{"compound": "C13H10N4Se5", "space_group": "C2", "method": "r2SCAN+rVV10", "remark": "doubtful: it includes the strain energy of another functional's geometry", "formation energy [eV/atom]": 0.13}
{"compound": "HfMnIrGe", "space_group": "F-43m", "method": "HSE06", "formation energy [eV/atom]": -0.28}
{"compound": "MgCu2In2S5", "space_group": "P1", "system": "P1-ordered", "method": "PBEsol", "formation energy [eV/atom]": -0.67}
{"compound": "K2CoTe2", "space_group": "Ibam", "system": "ferromagnetic order", "method": "optB88-vdW", "remark": "doubtful: it includes the strain energy of another functional's geometry", "formation energy [eV/atom]": -0.60}
{"compound": "BaSrCa4P2Sb2", "space_group": "I4mm", "method": "r2SCAN", "formation energy [eV/atom]": -1.21}
{"compound": "LaHI2", "space_group": "P63/mmc", "method": "PET-OMat-S+D3(BJ) (machine-learned potential)", "formation energy [eV/atom]": -1.58}
{"compound": "Ca2ZrO4", "space_group": "I4/mmm", "method": "HSE06", "remark": "doubtful: it includes the strain energy of another functional's geometry", "formation energy [eV/atom]": -3.20}
{"compound": "Ta3Nb2Fe", "space_group": "Cmmm", "system": "ferromagnetic order", "method": "HSE06", "remark": "doubtful: it includes the strain energy of another functional's geometry", "formation energy [eV/atom]": 0.09}
{"compound": "CoAg3Ti3Al", "space_group": "C222", "method": "OFR2", "remark": "doubtful: it includes the strain energy of another functional's geometry", "formation energy [eV/atom]": 0.02}
{"compound": "Y3Pd3CdIn2", "space_group": "Amm2", "method": "PET-OMat-S (machine-learned potential)", "formation energy [eV/atom]": -0.80}
{"compound": "IrCu4Al5", "space_group": "P4/mmm", "method": "HSE06", "formation energy [eV/atom]": -0.36}
{"compound": "Sr4Ni3P", "space_group": "Pmm2", "method": "PBEsol", "formation energy [eV/atom]": -0.31}
{"compound": "Fe13Ir3", "space_group": "P4/mmm", "method": "HSE06", "remark": "doubtful: it includes the strain energy of another functional's geometry", "formation energy [eV/atom]": -0.21}
{"compound": "Li3NpS4", "space_group": "Fmmm", "method": "r2SCAN", "remark": "doubtful: it includes the strain energy of another functional's geometry", "formation energy [eV/atom]": -1.54}
{"compound": "Nb2MnIn", "space_group": "P4/mmm", "method": "HSE06", "remark": "doubtful: it includes the strain energy of another functional's geometry", "formation energy [eV/atom]": 0.34}
{"compound": "ordered InAs0.5Sb0.5", "space_group": "P4/nmm", "system": "initial space group P4/nmm", "method": "r2SCAN", "formation energy [eV/atom]": -0.06}